First-principles data

Q: What does ωB97X-D3(BJ) give for gaseous BaO (name: barium monoxide)?
A: The Hirshfeld atomic charge of Ba is 0.73 e and the Hirshfeld atomic charge of O is -0.73 e.

Task: estimate the ωB97X-D3(BJ) result for gaseous Ba(OH)2 (name: dihydroxobarium).
Answer: Hirshfeld atomic charge of Ba 0.94 e and Hirshfeld charge on each OH ligand -0.47 e